Calculations on substitutional Al on the Zn site (AlZn) in BaZnAsF (P4/nmm) (12.5% Al) with GGA-PBEsol yield a cell length a of 4.250 Å, a cell length c of 9.295 Å, a mean distance between the dopant and its 4 nearest neighbours of 2.535 Å and a relative variation of the volume per atom of 0.586 %.
With GGA-PBEsol, we obtain for a (100) slab of thorium digermanide (Cmmm) (6.0 Å film) a work function Φ of 4.0 eV.
Calculations on the (11-20) surface of HfMoN2 (P-6m2) (5.5 Å film) with MACE-MPA-0 (machine-learned potential) yield a surface energy per unit area of 1.1 J/m².
Calculations on a freestanding sheet of PbHgTe2 (R3m) (3 layers) with optB86b-vdW (remark: doubtful) yield an EA of 4.9 eV.
With PET-OMAD-S (machine-learned potential), we obtain for substitutional Sn on the Hf site (SnHf) (site 2 of 2) in Hf2ZrSe3Te3 (P3m1) (1 in 8) (remark: doubtful: it includes the strain energy of another functional's geometry) a substitution energy E_sub of 2.9 eV.
Calculations on substitutional Al on the Zn site (AlZn) (site 1 of 3) in 6H-zinc(II) selenide (1 in 18) with GGA-PBEsol yield a cell length a of 4.017 Å, a cell length c of 19.43 Å, a mean distance between the dopant and its 4 nearest neighbours of 2.430 Å and a relative variation of the volume per atom of 1.249 %.
With LDA, we obtain for O substituting for N (site 5 of 6) in InGaN2 (P3m1) (1 in 18) a calculated HOMO-LUMO gap of 0.000 eV.
In the lab, MgTe (P63mc) shows a band gap of 3.49 eV (β, wurtzite, direct). Calculations on wurtzite magnesium telluride (P63mc) with HSE yield a calculated width of the largest electronic gap close to E_F of 3.290 eV and a calculated HOMO-LUMO gap of 3.290 eV.
Calculations on a (0001) slab of scandia (P-3m1) (16.6 Å film) with GGA-PBEsol yield a valence band maximum below the vacuum level of 6.9 eV.
Experimentally, bulk CrTe (B8_1 (NiAs type), P63/mmc) has a band gap of 0 eV (metallic, no gap). Calculations on a (10-10) slab of NiAs-type chromium monotelluride (7.0 Å film) with revPBE yield a calculated band gap E_g of 0.0 eV.
In the lab, undoped CdTe (F-43m) shows a band gap of 1.44 eV (298 K). Calculations on substitutional Bi on the Te site (BiTe) in zinc-blende cadmium telluride (F-43m) (1 in 16) with HSE (remark: doubtful) yield a calculated width of the largest electronic gap close to E_F of 0.780 eV, a M_tot per cell of 1 Bohr magnetons and a maximum atom-resolved spin moment of 0.300 Bohr magnetons.
Calculations on Ag substituting for Pt (site 3 of 3) in Pt8In2As (P4/mmm) (12.5% Ag) with revTPSS yield a density of states within about 0.4 eV of the Fermi energy of 0.297 states/eV per atom.
Calculations on the (11-20) surface of Ca2P (R-3m) (10.4 Å film) with GGA-PBE yield a surface energy per unit area of 0.6 J/m².
Calculations on the (110) surface of zinc-blende CuCl (F-43m) (13.1 Å film) with GGA-PBE (remark: doubtful: the cells may differ in a second way, such as a distortion that only some of them made, so their differences needn't come from the stated change) yield a valence band maximum below the vacuum level of 4.5 eV.
With RPBE+D3, we obtain for a freestanding sheet of BiSbSeTe2 (R3m) (1 layer) a formation energy per atom of -0.2 eV/atom.
Calculations on substitutional Sr on the Na site (SrNa) in sodium yttrium sulfide (R-3m) (1 in 7) with PET-MAD-S 1.6 (machine-learned potential) yield a substitution energy E_sub of -1.3 eV.